Computed values

| compound | symmetry | case | method | remark | result |
|---|---|---|---|---|---|
| RhAl | Pm-3m | free-standing 0.63 nm thick (110) film, 3 atomic layers, with 8 O atoms/nm² adsorbed in an ordered layer on the top face, 300 K, current along [1-10] | DFT (r2SCAN) | not checked against measurements | ballistic conductance normalised to width 2.98 G₀/nm; Sharvin conductance per unit cross section G_Sh/A 0.366 ×10¹⁵ S/m²; ballistic conductance per area normalized to the bulk value 0.890; conductivity relative to bulk at the same constant relaxation time 0.306; fraction of the adsorbate-free film's ballistic conductance along the same lattice direction 0.564 |
| elemental rhodium | #225 | free-standing 2.29 nm thick (110) film, 17 atomic layers, 300 K, current along [001] | PBEsol + non-self-consistent spin-orbit coupling on rescaled r2SCAN geometries | not checked against measurements; functionals differ widely on its moments | ballistic conductance normalised to width 39.5 G₀/nm; Sharvin conductance per unit cross section G_Sh/A 1.35 ×10¹⁵ S/m²; ballistic conductance per area normalized to the bulk value 0.574; conductivity relative to bulk at the same constant relaxation time 0.326 |
| ruthenium monoaluminide | #221 | free-standing 1.12 nm thick (111) film, 13 atomic layers, both faces Al-terminated, 300 K, current along [1-21] | PBEsol on rescaled r2SCAN geometries | not checked against measurements | ballistic conductance per unit width for a Fermi level shift of -0.2 eV 12.3 G₀/nm; ballistic conductance per unit width for a Fermi level shift of -0.1 eV 11.2 G₀/nm; ballistic conductance per unit width for a Fermi level shift of +0.1 eV 9.00 G₀/nm; ballistic conductance per unit width for a Fermi level shift of +0.2 eV 7.65 G₀/nm |
| tungsten monocarbide | #187 | free-standing 1.26 nm thick (10-10) film, 10 atomic layers, unlike faces with the top one C-terminated, 300 K, current along [0001] | RPBE on rescaled r2SCAN geometries | not checked against measurements; functionals differ widely on its moments | ballistic conductance normalised to width 10.2 G₀/nm; Sharvin conductance per unit cross section G_Sh/A 0.624 ×10¹⁵ S/m²; ballistic conductance per area normalized to the bulk value 2.73; conductivity relative to bulk at the same constant relaxation time 2.13; fraction of the ballistic conductance carried by the more conductive spin channel 51 % |